Calculated properties

Calculations on the (22-3) surface of Zr5Al13Ge2 (C2/m) with r2SCAN yield a vacuum work function of 4.06 eV.
Calculations on La4Y26HgN30 (P4/mmm) with r2SCAN yield a magnetic moment of 0.00 μ_B/atom.
With r2SCAN, we obtain for a (230) slab of Zn₂SnSiN₄ (Pc) (remark: may be polar) a surface energy per unit area of 1.89 J m-2.
Calculations on a (111) slab of GdAuO₃ (Pbcm) with r2SCAN yield a surface energy per unit area of 1.02 J m-2.
With r²SCAN+rVV10, we obtain for Ta₂₄InSe₇ (P4mm) a mass per unit volume of 14.06 g/cc, an energy relative to competing phases of 22 meV per atom, an atomization energy per atom of 7.27 eV per atom and an electronic density of states at the Fermi level N(EF) of 0.56 per eV per atom.
Calculations on CoSiN2 (I-42d) with r²SCAN+rVV10 yield a magnetic moment of 0.00 μ_B/atom.
Calculations on TlCu₇Al₆O₁₄ (R3̄) with r2SCAN yield a bulk modulus B of 174 GPa.
With r2SCAN, we obtain for a (101̄) slab of BaPdPt₂ (Cm) a surface energy per unit area of 1.09 J m-2.